SiBr$_{3}$ + SiBrCl$_{3}$ abstraction channel of the gas-phase SiBr$_{4}$ + SiCl$_{3}$ reaction; PBE0-D3(BJ)//ωB97X-D3(BJ) (remark: the same calculation in ωB97M-V missed its lab check on activation energies); enthalpy of activation at 298 K (doublet pathway, from separated reactants): 17.3 kJ mol⁻¹